Computed values

| compound | symmetry | case | functional | calculated energy gap [eV] |
|---|---|---|---|---|
| Sn2Ge2SSe3 | Pm, monoclinic | external pressure of 3 GPa | GW (G0W0@PBE) | 0.45 |